First-principles data

β-Si3N4(0001) with 6.0 NH2 and 6.0 NH per nm², band of the scissor of NH2 bonded to Hf and N (mixed with the scissor of NH2 bonded to Hf and Si; one mode per cell) at the reacting site after the step N-HfCl3* + N2H4 → N-HfCl2(NHNH2)* + HCl (earlier: HfCl4 binds at N-H and loses Cl as HCl), 1.5 nm² cell / rev-vdW-DF2 (remark: such values missed their lab check in r2SCAN+rVV10; the product may have lower forms) / harmonic vibrational frequency 1573 1/cm
zinc-blende CdTe in F-43m, Sc on Cd's site, charge +1 / DFT (r2SCAN) (remark: such values missed their lab check, which had only other elements) / average change in tellurium 3d binding energy from its perfect-crystal value for 4 atoms 2.8 Å from the defect center (initial-state approximation) 0.30 eV / average change in cadmium 3d binding energy from its perfect-crystal value for 11 atoms 4.7 Å from the defect center (initial-state approximation) 0.30 eV
reaction Al(EtCp)Cl2* → AlCl2* + (EtCp)* on Al/Ru-terminated RuAl(110) / RPBE//rev-vdW-DF2 / ETS − E(gas-phase reactant) -0.86 eV
diamond-cubic Ge in Fd-3m, Ga on Ge's site next to a vacancy of Ge, at the measured lattice, charge 0, spin 1/2, about Cs symmetry, nucleus: Ga with 3 Ge at 2.42 to 2.43 Å, part of the defect, 3.98 Å from the atom with the most spin / DD-PBE0 on HSE06 geometries (remark: sensitive to the k-mesh) / net spin within the atom's Voronoi cell 0.004 electrons
surface reaction HCOOH(ads) → CHOH(ads) + O(ads) on Ru(10-15) precovered with 1.8 ethylcyclopentadienyl groups per nm², surface cell area 1.69 nm² / harmonic transition-state theory on r2SCAN+rVV10//rev-vdW-DF2 (remark: the same calculation in rev-vdW-DF2 missed its lab check on clean surfaces' barriers; an adsorbed state may be short-lived) / log10 kf(200 °C) in s⁻¹ 3.3 / log10 kf(300 °C) in s⁻¹ 5.0 / log10 kf(400 °C) in s⁻¹ 6.2
amorphous oxide of In and Ga in the atomic ratio 1:5, O atom (bonded to 3 Ga at 1.84 to 2.08 Å) (the lower in coupling of 2 such), defect-free, melt-quenched sample 8 / r2SCAN with semicore states (remark: such values missed their lab check; a learned potential made the glass) / ¹⁷O NMR quadrupolar coupling parameter C_Q 4.66 MHz
Ca:ZrO2 in the antipolar Pbca phase, 6.25 cation% Ca, with compensating V_O on 3.12% of O sites, epitaxial constraint: polar phase (001), biaxial strain 0%, orientation of lowest energy for this phase, 1 SQS, Zr30Ca2O62 / r2SCAN+rVV10 (remark: not checked against measurements; the polar phase is strongly distorted) / total energy relative to the ferroelectric orthorhombic (Pca2_1) film -6.7 meV per formula unit
inward diffusion of P at the Al-terminated Al3Ti(110) surface, 1.4 P atoms/nm², from its most stable site on the surface to that up to 2.15 Å deep / BEEF-vdW + harmonic transition-state theory on rescaled rev-vdW-DF2 geometries and vibrations (remark: not checked against measurements; the saddle leads to a state with a displaced host atom) / lg(k/s⁻¹) at 200 °C -8.9 / lg(k/s⁻¹) at 300 °C -5.2 / lg(k/s⁻¹) at 400 °C -2.5
amorphous In-Zn oxide (In:Zn = 1:2), O atom (bonded to 4 Zn; to 1 In and 3 Zn without the defect; 3.96 Å from the defect) at interstitial H (charge -1; as a hydroxyl; nearest metals Zn at 2.4 Å, Zn at 2.4 Å, Zn at 2.4 Å, Zn at 2.4 Å and In at 2.5 Å) / HSE06 on r2SCAN geometries (remark: such values missed their lab check; a learned potential made the glass; it may ionize in a larger cell; metals trap two of the electrons, and in HSE06 such forms are almost never as stable as charge +1) / ¹⁷O NMR quadrupolar coupling parameter C_Q 2.76 MHz
amorphous InGaZnO_x (In/Ga/Zn molar ratio 4/1/1), O atom (bonded to 3 In; 2.79 Å from the defect) at an O vacancy (charge +2; the missing O was bonded to 4 In; nearest metals In at 2.0 Å, In at 2.6 Å, In at 2.6 Å, In at 2.7 Å and In at 3.6 Å) / HSE06 on r2SCAN geometries (remark: such values missed their lab check; a learned potential made the glass; includes a lasting rearrangement of the glass) / ¹⁷O NMR quadrupolar coupling parameter C_Q 4.95 MHz
CH2OH adsorbed on Mo(321) precovered with 6.3 Br per nm², 1.11 nm² cell / rev-vdW-DF2 (remark: the layer rearranges into a higher form than its reference, and a lower one may exist) / nearest-neighbour C_ads–Mo_surf distance 2.34 angstrom / nearest-neighbour O_ads–Mo_surf distance 2.20 angstrom / longest intra-adsorbate C-H bond length 1.11 angstrom / adsorbate C–O bond length 1.46 angstrom / adsorbate O–H bond length 0.99 angstrom
amorphous oxide of In and Ga in the atomic ratio 2:1, pristine / HSE06 on r2SCAN geometries (remark: such values missed their lab check; a learned potential made the glass) / mean ¹⁷O QCC magnitude (C_Q, average of 8 quenched configurations) 3.72 MHz / lowest per-sample mean magnitude of the ¹⁷O nuclear quadrupole coupling constant C_Q across 8 quenched samples 3.53 MHz / mean ¹⁷O QCC magnitude (C_Q, highest of 8 quenched configurations) 4.07 MHz / 1σ spread in mean magnitude of C_Q for ¹⁷O between 8 independently quenched samples 0.21 MHz / average magnitude of the ⁷¹Ga quadrupole coupling constant C_Q, mean of 8 quenched samples 18.2 MHz / gallium-71 mean absolute C_Q (min of 8 quenched samples) 15.5 MHz
Si, pair made of a substitutional Au atom and Li in an interstitial position, charge -1, spin 1/2, about C1 symmetry, nucleus: Si with 4 Si at 2.36 to 2.37 Å, 3.86 Å from the atom with the most spin / hybrid DFT (HSE06) (remark: the isotropic part lacks core polarization) / eigenvalue of A(²⁹Si) closest to zero -20.5 MHz / intermediate-magnitude principal value of the ²⁹Si hyperfine tensor -21.1 MHz / ²⁹Si HF tensor principal value Aii (largest in magnitude) -32.7 MHz
cubic Y2O3 in #206, Y-site Hf, 6-fold O-coordinated Y site, mean distance 2.28 Å, total magnetic moment 0 μB for q = +1 and 1 μB for q = 0, metastable configuration for q = +1 / hybrid DFT (HSE06) / (0/1+) thermodynamic transition level above the valence band edge 5.16 eV / donor ionization energy (0/1+) 0.50 eV
Ir(111)/Pca2_1-Hf0.5Zr0.5O2(111)/Ir(111) junction in short circuit, 6 cation planes thick, ordered alloy, fcc Ir strained to fit the film, abrupt single-domain model, polarization counted from cubic fluorite, with 1 O removed for each outermost cation at its top interface, polarized toward the top interface / TASK on r2SCAN+rVV10 geometries (remark: not checked against measurements) / out-of-plane internal field E_int in the film (positive if parallel to the polarization) -5.5 MV/cm
amorphous InGaZnO_x (In/Ga/Zn molar ratio 10/1/1), In atom (neighbours O at 2.13, 2.15, 2.16 and 2.17 Å; H at 1.86 Å; nearest metal In at 3.30 Å; 1.86 Å from the defect) at an O vacancy holding one H (charge -1; as H on metal; the missing O was bonded to 4 In; nearest metals In at 2.0 Å, In at 2.4 Å, Zn at 2.6 Å, In at 2.8 Å and In at 2.8 Å) / r2SCAN ΔSCF (remark: not checked against measurements; a learned potential made the glass; it may ionize in a larger cell; metals trap two of the electrons, and in HSE06 such forms are almost never as stable as charge +1; includes a lasting rearrangement of the glass; without the cell's charged background, about 0.2 eV higher per unit of positive charge) / ΔBE(In 3d) relative to the In mean in the defect-free film 0.41 eV
free-standing wurtzite (P6_3mc) AlN(10-10) slab with 6 cation layers, 3×2 cell, bare, 1 Y_Al per 92 Å² cell, dopants in the middle layers / one-shot HSE06 on r2SCAN+rVV10 orbitals and geometries (remark: not checked against measurements) / solution energy (taking up rock-salt YN and giving off wurtzite AlN) 2.087 eV per Y
Si vacancy with added H near the interface of HfO2/SiO2 on Si0.75Ge0.25(001) strained to Si, 3.1 Å into Si0.75Ge0.25 from interface 1 (top (001) face of Si0.75Ge0.25, in contact with SiO2) / hybrid DFT (HSE06) (remark: one site in one model; not checked against measurements) / hydrogen binding energy relative to the interstitial 6.6 Å inside Si0.75Ge0.25, with the Fermi level at the valence band maximum of Si0.75Ge0.25 (positive if bound) 2.10 eV
Ru_3/TiO2(110) (rutile, clean surface), lowest-lying isomer found, unreacted with the support / rev-vdW-DF2 (remark: the same calculation in r2SCAN+rVV10 missed its lab check; the intact adatom is only metastable; depends on the slab's thickness) / per-atom dissociation energy of the supported cluster into isolated adatoms 1.12 eV / energy required to detach a single atom from the cluster onto the bare surface as an isolated adatom 1.43 eV
TiN (titanium nitride) in #225, periodically ordered alloy containing 1 Ta_Ti per 8 Ti lattice sites, neutral Ti7TaN8 cell of symmetry Fm-3m, in tension along [100], other stresses relaxed / DFT (r2SCAN) / ε_trans (⊥ load, ⊥ [010]) at ε_axial = +15% -2.2 % / ε_trans (⊥ load, ⊥ [010]) at ε_axial = +17.5% -2.5 %
amorphous HfO2 slab bearing 6.7 OH per square nanometer of surface, band of the bend of OH bonded to two Hf (the higher in wavenumber of 2 such; one mode per cell) at the reacting site after the step O-H* + SiMe3(NMe2) → O-SiMe3* + HNMe2, cell area 1.2 nm² / r2SCAN+rVV10 (remark: not checked against measurements; one small patch, and a learned potential made the glass; the product may have lower forms) / infrared intensity I⊥ (per cell, field perpendicular to the surface plane) 0.3 km/mol
amorphous Ga-Zn oxide (Ga:Zn = 1:1), O atom (bonded to 1 Ga and 3 Zn; 2.84 Å from the defect) at interstitial H (charge -1; as H on metal; nearest metals Ga at 1.6 Å, Zn at 2.1 Å, Ga at 2.9 Å, Zn at 3.0 Å and Zn at 3.3 Å) / DFT (r2SCAN) (remark: not checked against measurements; a learned potential made the glass; usually not the lowest form at this charge; without the cell's charged background, about 0.2 eV higher per unit of positive charge; with the core hole its sign may differ) / initial-state O 1s core-level binding energy shift relative to the O average in the defect-free film 0.60 eV / O 1s BE shift (initial state only, same atom, defective minus pristine) 0.06 eV
reaction TiCpCl3(g) + 7/2 SiHCl3(g) + 6 H2(g) → TiSi2(s) + 3/2 SiCl2(g) + 5/2 C2H4(g) + 21/2 HCl(g) / rev-vdW-DF2 (remark: this method missed its lab check, putting depositions too far uphill) / ΔE_rxn (electronic) 10.83 eV / ΔG at 200 °C with each gas at 1 bar 7.82 eV / ΔG at 300 °C with each gas at 1 bar 7.15 eV / ΔG at 400 °C with each gas at 1 bar 6.50 eV
4H-SiC in #186, pair made of Si-site Sc and O in an interstitial position, 4H polytype, charge 0, spin 1/2, on the quasi-cubic site of Si, about Cs symmetry, nucleus: Si with 4 C at 1.83 to 1.88 Å, 1.83 Å from the atom with the most spin, mean of 2 alike / hybrid DFT (HSE06) / net spin within the atom's Voronoi cell 0.004 electrons / Ns↑ − Ns↓ in the atom's PAW sphere -0.003 electrons / p contribution to the site's PAW-sphere spin magnetisation -0.010 electrons / Nd↑ − Nd↓ in the atom's PAW sphere 0.010 electrons
ZrO2(-111) (monoclinic, hydroxylated, bridging OH at 4.5 nm⁻²), C atom (bonded to 2 H, O and C) of intact adsorbed BuOH, surface concentration Γ = 0.75 nm⁻² / HSE06 ΔSCF on r2SCAN+rVV10 geometries (remark: its lab check passed, but had no case like this; a bond of the surface opens) / C 1s binding energy (referenced to the vacuum level of the adsorbate-free surface, calibrated to one measured line) 291.16 eV
the reaction Ni(CH2CHCH2)(Cp)* → Ni(CH2CHCH)(Cp)* + H* on Ni/Si-terminated NiSi(111) precovered with 7.8 Ni per nm², 1.16 nm² cell / optB88-vdW//rev-vdW-DF2 (remark: the same calculation in rev-vdW-DF2 missed its lab check on clean surfaces' barriers; an adsorbed state may be short-lived; the barrier may be far too high, as the path may not begin at the reactant's lowest pose) / intrinsic activation energy of the surface step, from the adsorbed reactant 0.91 eV
(2×1) phase of H-covered Ge(001), neutral Al atom on Ge's site, 1.28 nm² surface cell / r2SCAN+rVV10 / mean Al-host bond distance (Al in the 6th atomic layer) 2.45 angstrom / mean nearest-neighbour Al–host distance in the ninth atomic layer 2.45 angstrom / average Al bond length to host neighbours in the surface layer, that site's H removed 2.44 angstrom
HfSiO4 in I41/amd, La on Hf's site next to a vacancy of O, charge -2, spin 1/2, about Cs symmetry, nucleus: La with 7 O at 2.32 to 2.62 Å, part of the defect, 3.41 Å from the atom with the most spin / hybrid DFT (HSE06) / net spin within the atom's Voronoi cell 0.164 electrons / Ns↑ − Ns↓ in the atom's PAW sphere 0.001 electrons / p contribution to the site's PAW-sphere spin magnetisation 0.005 electrons / Nd↑ − Nd↓ in the atom's PAW sphere 0.069 electrons / f-orbital spin population in the atom's PAW sphere 0.034 electrons
ScAl in Pm-3m, Cr on Al's site / DFT (r2SCAN) / net Bader charge of chromium -0.89 e / atomic magnetic moment of chromium 3.41 Bohr magnetons / relaxation volume ΔV_rel 0.9 Å³ / nearest Cr–Sc separation 2.93 angstrom / nearest Cr–Al separation 3.32 angstrom
InGaZnO4 (R3m) doped with zirconium to 4.9×10²⁰ atoms/cm³ (4% of the zinc sites), crystalline, separate Ga and Zn layers, periodic dopants (q = 0), undoped r2SCAN cell, w/o SOC / TASK on r2SCAN geometries (remark: the same calculation in HSE06 missed its lab check) / free-carrier optical mass for light polarised along c (rigid-band host, equal electron concentration) 0.444 mₑ / optical effective mass perpendicular to the c axis (undoped host, rigid bands, same electron concentration) 0.415 mₑ
amorphous InGaZnO_x (In/Ga/Zn molar ratio 3/1/2), In atom (bonded to 5 O; to 7 O without the defect; 2.63 Å from the defect) at an O vacancy (charge +2; the missing O was bonded to 2 In, 1 Ga and 1 Zn; nearest metals In at 2.0 Å, Ga at 2.1 Å, In at 2.6 Å, Zn at 2.8 Å and Zn at 3.2 Å) / LAK on r2SCAN geometries (remark: such values missed their lab check, which had only other elements; a learned potential made the glass; includes a lasting rearrangement of the glass) / ¹¹⁵In NMR quadrupolar coupling parameter C_Q 283 MHz
amorphous oxide of Ga and Zn in the atomic ratio 1:5, Ga atom (bonded to 4 O; 3.41 Å from the defect) at an O vacancy (charge 0; the missing O was bonded to 2 Ga and 1 Zn; nearest metals Ga at 1.5 Å, Ga at 1.5 Å, Zn at 2.1 Å, Zn at 3.0 Å and Zn at 3.4 Å) / DFT (r2SCAN) (remark: not checked against measurements; a learned potential made the glass; with the core hole its sign may differ) / initial-state Ga 1s core-level binding energy shift relative to the Ga average in the defect-free film 0.05 eV / Ga 1s BE shift (initial state only, same atom, defective minus pristine) 0.03 eV